Formula & Space group & Functional & Remark & Result \\
\hline
CsHB2P2O9 & P21/c, #14 & r2SCAN + SOC & - & spin splitting of the valence band 0.00 meV; spin-splitting coefficient αVB 0.00 eV Å; energy separation of the spin-split conduction bands 0.00 meV; spin-splitting coefficient α for conduction electrons 0.00 eV Å \\
Ba2MgS3 & Pnma, #62 & r2SCAN+rVV10 & - & n(Ba 5p) per atom summed over filled states 6.0; barium 5p band centre (filled states only, valence band top at zero) -11.69 eV; n(S 3p) per atom summed over filled states 5.5; sulfur 3p band centre (filled states only, valence band top at zero) -1.22 eV \\
LaRhIr2B2 & Cmmm & r2SCAN & - & average Bader charge of La 1.55 e; average Bader charge of Rh -0.32 e; average Bader charge of Ir -0.57 e; average Bader charge of B -0.04 e \\
RbNpNbO6 & Imma, #74 & r2SCAN & - & average volume per atom 17.1 Å³ per atom \\
ScHfN2 & P4/mmm & r2SCAN & metallic, and in good metals electrons carry most of the heat & electronic heat conductivity λe at 300 K by the Wiedemann–Franz–Lorenz law 73 W m-1 K-1; Pugh's ratio B/G 1.32; longitudinal sound velocity vL 7.44 km/s; transverse sound velocity 4.57 km/s; Debye velocity 5.04 km/s; Debye characteristic temperature 667 K; minimal lattice thermal conductivity (k_min) 1.8 W m-1 K-1 \\
C3H7CdNO6 & Pna21, #33 & r2SCAN+rVV10 & - & pressure derivative of the band gap -62.9 meV/GPa; theoretical V(dE_g/dV) 1.72 eV; theoretical slope of the minimum direct gap vs. ln(V/V0) 1.66 eV; bulk modulus 27.4 GPa \\
KMgPuCl6 & P-31c & r2SCAN+rVV10 & - & magnetic moment on the plutonium atom 4.71 μ_B \\
ordered MgTe0.5Se0.5 & R3m, #160 & r2SCAN+rVV10 & - & electron density-of-states effective mass 0.22 mₑ; Nc at 300 K 2.6e+18 cm⁻³; spacing of the two lowest CBs 1.82 eV; hole mass 1.0 mₑ; valence band DOS mass 2.7 mₑ; VB effective density of states at 300 K 1.1e+20 cm⁻³ \\
Lu(OH)2Cl & Pnma & r2SCAN+rVV10 & - & elastic constant C11 98.3 GPa; elastic constant C12 41.8 GPa; elastic constant C13 21.7 GPa; elastic constant C22 166 GPa; elastic constant C23 55.9 GPa; elastic constant C33 116 GPa \\
C16H12Cd3N2O16 & P-1 & r2SCAN+rVV10 & - & Pugh's ratio B/G 2.15; longitudinal sound velocity vL 4.36 km/s; transverse sound velocity 2.34 km/s; Debye velocity 2.61 km/s; Debye characteristic temperature 360 K; minimal lattice thermal conductivity (k_min) 1.1 W m-1 K-1 \\
Sc2IrGe2 & C2/m, #12 & r2SCAN & - & unscreened intraband plasma energy 2.93 eV; lowest bare plasma energy over all polarisations 2.27 eV; lowest-energy plasmon 17.43 eV; solar-weighted absorptance of an optically thick sample 50 %; fraction of daylight transmitted by a 10-nm-thick film 24 %; bandwidth of hyperbolic dispersion 0.00 eV \\
BiSCl & Pnma & r2SCAN + SOC & - & spin splitting of the valence band 0.00 meV; spin-splitting coefficient αVB 0.00 eV Å; energy separation of the spin-split conduction bands 0.00 meV; spin-splitting coefficient α for conduction electrons 0.00 eV Å \\
Ba5Ir2 & C2/c, #15 & r2SCAN & - & DOS(EF) (with SOC) 0.62 per eV per atom \\
Li2O2 & R3m, #160 & r2SCAN & - & mean Bader basin volume V_Bader of Li 2.8 Å^3; mean Bader basin volume V_Bader of O 13.4 Å^3 \\
MnWO3F2 & Cmcm, #63 & r2SCAN+U & - & hole effective mass along the b axis 4.3 mₑ; m*h,∥c 5.3 mₑ; a-axis hole effective mass 14 mₑ \\
V2Mn4Al3 & P-3m1, #164 & r2SCAN & - & elastic constant C11 232 GPa; elastic constant C12 59.9 GPa; elastic constant C13 21.2 GPa; elastic constant C33 261 GPa; elastic constant C44 57.1 GPa; elastic constant C14 43.8 GPa \\